First-principles data

At the GW (G₀W₀@PBEsol) level, TeAsI in C2/m shows a calculated largest energy gap near the Fermi level of 0.875 eV and a calculated energy separation between the highest filled and lowest empty states of 0.875 eV. At the GGA-PBEsol level, an arsenic dopant on a sulfur site (As_S) in SrLa₂S₂F₄ in #139 (1 in every 8 substituted) (remark: doubtful) shows a calculated largest energy gap near the Fermi level of 0.743 eV. At the HSE level, As substituting for N in Y3NO3 in R-3m (1 in 4) shows a calculated largest energy gap near the Fermi level of 2.475 eV and a calculated energy separation between the highest filled and lowest empty states of 2.475 eV. At the OFR2 level, a chlorine dopant on a selenium site (Cl_Se) (site 3 of 5) in HfZr₂SSe₅ in #156 (1 in every 20 substituted) (remark: doubtful) shows a calculated largest energy gap near the Fermi level of 0.272 eV. At the HSE12s level, an antimony dopant on an arsenic site (Sb_As) (site 3 of 4) in In₂Al₅P₃As₄ in #160 (1 in every 12 substituted) shows a calculated largest energy gap near the Fermi level of 1.868 eV and a calculated energy separation between the highest filled and lowest empty states of 1.868 eV. At the rSCAN level, a neutral Se vacancy (site 1 of 3) in Na4MgSi2Se6 in C2 (26-atom cell) shows a calculated largest energy gap near the Fermi level of 2.281 eV and a calculated energy separation between the highest filled and lowest empty states of 2.281 eV. Experimentally, undoped Na4MgSi2Se6 (monoclinic, C2) has a band gap of 2.85 eV. At the HSE level, a germanium dopant on a silicon site (Ge_Si) in hafnon (HfSiO₄) (1 in every 8 substituted) shows a calculated largest energy gap near the Fermi level of 7.170 eV and a calculated energy separation between the highest filled and lowest empty states of 7.170 eV. Experimentally, undoped HfSiO4 (amorphous) has a band gap of 6.0 eV. At the LDA level, MgHgZn4Te6 in P3m1 shows a calculated largest energy gap near the Fermi level of 0.574 eV and a calculated energy separation between the highest filled and lowest empty states of 0.574 eV.